Computed values

[r2SCAN+rVV10] EuPd₃B (Pm3̄m): formation energy = -0.52 eV per atom
[r2SCAN+rVV10] GdAuTe₂ (P3m1): shear modulus = 15 GPa, Young's modulus = 43 GPa
[r2SCAN+rVV10] Cd2Zn2Te3Se (C2), interstitial Cu (remark: may include the filling of a band): binding energy of one added Cu atom = -2.32 eV
[HSE06 hybrid DFT] MgCdSeS (P3m1): calculated band gap = 2.72 eV
[r2SCAN meta-GGA] SrIn (Cmcm): volume = 35.4 Å³ per atom
[r2SCAN meta-GGA] Mg2Si2As3P (C2): density = 3.29 g/cm³, energy above competing phases = 2 meV/atom, cohesive energy = 3.54 eV/atom
[the RPA on parting layers (on PBEsol's orbitals, with r2SCAN+rVV10's spacing and relaxation)] ScOI (scandium oxyiodide) (Pmmn): exfoliation energy by the RPA = 11.0 meV/Å²
[GGA-PBEsol] (101̄2)-oriented LiPdSb surface (P6₃/mmc): work function = 4.30 eV
[r2SCAN meta-GGA] Ta₄MoAs₄ (I4/m): calculated band gap = 0.00 eV
[r2SCAN meta-GGA] (110)-oriented LaPtGe surface (I4₁md): work function = 3.60 eV
[r2SCAN+rVV10] Zn₄OS₃ (P4̄3m): magnetic moment = 0.00 μB per atom
[r2SCAN meta-GGA] Zr15TiO32 (P1): shear modulus = 88 GPa, Young's modulus = 228 GPa
[HSEsol] Ca₃In₂O₆ (Pmc2₁): calculated band gap = 3.94 eV
[r2SCAN meta-GGA] Bi12MnIn3O28 (P1): volume = 14.4 Å³ per atom
[HSE06+D3] Ba₂CdAs₂ (Cmc2₁): calculated band gap = 1.18 eV
[band alignment (HSE06, as a correction to r2SCAN)] clinobarylite (BaBe₂Si₂O₇), (010) facet (remark: about 0.6 eV more on a face of like energy): barrier for electrons from InP by HSE06 = 4.10 eV
[GGA-PBEsol] Sc2TiIr5B2 (P4/mbm), (100) surface: surface energy = 2.75 J/m²
[r2SCAN+U] (210)-oriented Ti₂VO₄ surface (Fdd2): surface energy = 1.48 J/m²
[r2SCAN meta-GGA] BiAl₂Se₄ (P4/nnc): magnetic moment = 0.00 μB per atom
[r2SCAN meta-GGA] La₂₀Ag₃AuS₃₂ (I4̄): electronic permittivity by r2SCAN = 7.53
[r2SCAN meta-GGA] BaSi₂O₅ (barium disilicate) (Cmce): density = 5.08 g/cm³, energy above competing phases = 159 meV/atom, cohesive energy = 6.21 eV/atom; vs measured: BaSi2O5 (sanbornite (β, orthorhombic), Pnma): density 3.7 g/cm³
[the study of a defect (r2SCAN, against HSE06's band edges)] chalcopyrite AgInS2 (I-42d), W on Ag's site: defect's formation energy in mid-gap, under the growth that favours it = 3.84 eV
[r2SCAN meta-GGA] CdGa₂SnO₆ (R3): density = 6.99 g/cm³, energy above competing phases = 55 meV/atom, cohesive energy = 4.48 eV/atom
[r2SCAN+rVV10] Ba₃In₄Bi₄ (C2/m): formation energy = -0.64 eV per atom